{"compound": "ZnIrLa2", "space_group": "No. 38", "method": "r2SCAN", "44 component of the elastic stiffness tensor in Voigt notation [GPa]": 14.9, "55 component of the elastic stiffness tensor in Voigt notation [GPa]": 2.1, "66 component of the elastic stiffness tensor in Voigt notation [GPa]": 19.9}
{"compound": "CdK4Br6", "space_group": "No. 167", "method": "r2SCAN+rVV10", "me* [mₑ]": 0.46}